crystal; space group; system; method; remark; result
ZrRh3Zn2; #164; neutral Rh_Zn center (site 3 of 3), 36-atom cell, from the pure elements; PET-OMat-S (machine-learned potential); -; formation energy 1.63 eV
CsTlF2; C2/m; (001) surface, 10.8 Å film; DFT (LDA); doubtful: it includes the strain energy of another functional's geometry; surface energy 0.39 J/m2
Y3AlO; #221; neutral Al_Y center, 40-atom cell; DFT-PBEsol; -; density of states within about 0.4 eV of the Fermi level 0.546 states/eV per atom
Pt2GeSn; #59; (1 0 0) face, 4.0 Å film; MS-B86bl; -; work function 4.62 eV
Heusler TaCo2Al; -; (1 1 0) face, 8.3 Å film; DFT-r2SCAN; -; magnetic moment 0.35 μB/atom
ZrNbAlC; #164; -; DFT-PBEsol; -; "density of states within about 0.2 eV of the Fermi level 0.333 states/eV per atom; shear modulus (Hill average) 109.5 GPa; Young's modulus (Hill average) 265.8 GPa; elastic constant C11 301.9 GPa; elastic constant C12 77.07 GPa; elastic constant C13 92.64 GPa"
YInI6; C2; sheet, 1 layer; DFT-r2SCAN; -; electron affinity 4.57 eV
Hg7STe6; I-4m2; neutral Hg-on-Te antisite (site 3 of 3), 28-atom cell; DFT-HSE06; doubtful: the moment doesn't fit the electron count, so bands are partly filled on this k-mesh; "computed gap between filled and empty levels 0.000 eV; net spin moment of the cell 1.25 μB; largest spin moment on one atom 0.074 μB"